Computed values

Within a photodiode's simulation (drift-diffusion, with HSE06's gap and carriers and r2SCAN+rVV10's spectrum), SrAu2SiSe4 (I222) is found to have a bandwidth-efficiency product (BEP) of 0.00 GHz and a QE at 850 nm of 0.00 %.

Ag5Hg4P8Cl5 (C2/m) was studied in a photodiode's simulation (drift-diffusion, with HSE06's gap and carriers and r2SCAN+rVV10's spectrum), where its bandwidth-efficiency product (BEP) equals 0.00 GHz.

Ba2Ag2Se3 (barium silver selenide) (C2/m) was studied in a photodiode's simulation (drift-diffusion, with HSE06's gap and carriers and r2SCAN+rVV10's spectrum), where its bandwidth-efficiency product (BEP) equals 0.00 GHz and its QE at 850 nm equals 0.00 %.

Within a photodiode's simulation (drift-diffusion, with HSE06's gap and carriers and r2SCAN+rVV10's spectrum), Ba2Ag2ThSe5 (C2/m) is found to have a bandwidth-efficiency product (BEP) of 0.00 GHz and a QE at 850 nm of 0.00 %.

theta-alumina was studied in a photodiode's simulation (drift-diffusion, with HSE06's gap and AMSET on r2SCAN's bands), where its bandwidth-efficiency product (BEP) equals 0.00 GHz and its QE at 193 nm equals 0.00 %.

Within a photodiode's simulation (drift-diffusion, with HSE06's gap and carriers and r2SCAN+rVV10's spectrum), Ir2S3 (iridium(III) sulfide) (Pbcn) is found to have a bandwidth-efficiency product (BEP) of 0.00 GHz and a QE at 940 nm of 0.00 %.

pyrite-type germanium dioxide was studied in a photodiode's simulation (drift-diffusion, with HSE06's gap and AMSET on r2SCAN's bands), where its bandwidth-efficiency product (BEP) equals 0.00 GHz.

Within a photodiode's simulation (drift-diffusion, with HSE06's gap and AMSET on r2SCAN's bands), Mg3(BO3)2 (magnesium orthoborate) (Pnnm) is found to have a bandwidth-efficiency product (BEP) of 0.00 GHz and a QE at 193 nm of 0.00 %.

osarsite (OsAsS) (P21/c) was studied in a photodiode's simulation (drift-diffusion, with HSE06's gap and AMSET on r2SCAN's bands), where its bandwidth-efficiency product (BEP) equals 0.00 GHz and its QE at 670 nm equals 0.00 %.

MgCd2Se3 (magnesium cadmium selenide) (Imm2) was studied in a photodiode's simulation (drift-diffusion, with HSE06's gap and carriers and r2SCAN+rVV10's spectrum), where its bandwidth-efficiency product (BEP) equals 0.00 GHz and its QE at 850 nm equals 0.00 %.

HfSi2O6 (C2/c) was studied in a photodiode's simulation (drift-diffusion, with HSE06's gap and AMSET on r2SCAN's bands), where its bandwidth-efficiency product (BEP) equals 0.00 GHz and its QE at 248 nm equals 0.00 %.

Within a photodiode's simulation (drift-diffusion, with HSE06's gap and carriers and r2SCAN's spectrum), K2CeCu2S4 (C2/m) is found to have a bandwidth-efficiency product (BEP) of 0.00 GHz and a QE at 850 nm of 0.00 %.